Simulation summary

## amorphous InGaZnO4, Zn atom (bonded to 4 O; 3.77 Å from the defect) at an O vacancy holding one H (charge -1; as H on metal; the missing O was bonded to 3 In; nearest metals In at 1.9 Å, In at 2.0 Å, In at 2.2 Å, Zn at 3.0 Å and In at 3.1 Å)
HSE06 on r2SCAN geometries results
remark: such values missed their lab check; a learned potential made the glass; it may ionize in a larger cell; metals trap two of the electrons, and in HSE06 such forms are almost never as stable as charge +1; the sign means little, as η is near 1
⁶⁷Zn C_Q: -17.2 MHz

## amorphous In-Ga-Zn-O (In:Ga:Zn = 3:1:2), Zn atom (with a share of the trapped electrons; neighbours O at 1.95, 2.03 and 2.06 Å; nearest metal Ga at 2.42 Å; 1.85 Å from the defect) at an O vacancy (charge 0; the missing O was bonded to 1 In, 1 Ga and 2 Zn; nearest metals Ga at 1.8 Å, Zn at 1.9 Å, Zn at 2.4 Å, In at 2.5 Å and In at 3.4 Å)
HSE06 on r2SCAN geometries results
remark: such values missed their lab check; a learned potential made the glass
⁶⁷Zn C_Q: 9.0 MHz
EFG tensor asymmetry: 0.88